Computed values

Pt2Ni2SiGe3 in Pm, +3% biaxial strain in the (010) plane
functional: LDA
D(E) averaged from about 0.2 eV below to about 0.2 eV above E_F: 0.334 states/eV per atom

nisbite (NiSb2), -0.5% biaxial strain in the (010) plane
functional: LDA
D(E) averaged from about 0.2 eV below to about 0.2 eV above E_F: 0.407 states/eV per atom
strain energy E_s: 0.688 meV atom⁻¹
direction-averaged in-plane stress σ_ip (positive for tension): -1.082 GPa

CoPtPd2Si4 in Pm, +2% uniaxial strain along [010]
functional: LDA
D(E) averaged from about 0.2 eV below to about 0.2 eV above E_F: 0.282 states/eV per atom

TaTi3Si4 in Pm
functional: PBE
D(E) averaged from about 0.2 eV below to about 0.2 eV above E_F: 0.476 states/eV per atom

PbGeAs2 in R3m
functional: rSCAN
D(E) averaged from about 0.2 eV below to about 0.2 eV above E_F: 0.099 states/eV per atom

ZrNb in Cmmm
functional: PBEsol
D(E) averaged from about 0.2 eV below to about 0.2 eV above E_F: 1.714 states/eV per atom
average Fermi velocity: 4.241 10⁵ m/s
G_Hill: 23.25 GPa
VRH Young's modulus: 65.84 GPa
ν_H: 0.416
longitudinal sound velocity v_l (polycrystalline): 4.526 km s⁻¹

L12 FeNi3
functional: r2SCAN
D(E) averaged from about 0.2 eV below to about 0.2 eV above E_F: 0.587 states/eV per atom
average Fermi velocity: 3.951 10⁵ m/s
spin polarization near the Fermi level: -58.49 %
maximum spin magnetic moment on a single atom: 3.135 Bohr magnetons
experiment: ordered moment = 2.99 μB (Cu3Au type, for Fe, ordered state)

cubic double perovskite Sr2MnMoO6
functional: r2SCAN
D(E) averaged from about 0.2 eV below to about 0.2 eV above E_F: 0.325 states/eV per atom
spin polarization near the Fermi level: 9.04 %

Sn in P63/mmc
functional: LAK
remark: doubtful
D(E) averaged from about 0.2 eV below to about 0.2 eV above E_F: 0.025 states/eV per atom

WS3 in Imma, +2% biaxial strain in the (010) plane
functional: PBE
D(E) averaged from about 0.2 eV below to about 0.2 eV above E_F: 0.580 states/eV per atom

FeI2, ultrathin sheet, +2.4% biaxial strain in its plane
functional: RPBE
D(E) averaged from about 0.2 eV below to about 0.2 eV above E_F: 1.476 states/eV per atom
spin polarization near the Fermi level: -100 %
maximum spin magnetic moment on a single atom: 3.328 Bohr magnetons

Nb2CAl MAX phase in P63/mmc
functional: SCAN
D(E) averaged from about 0.2 eV below to about 0.2 eV above E_F: 0.377 states/eV per atom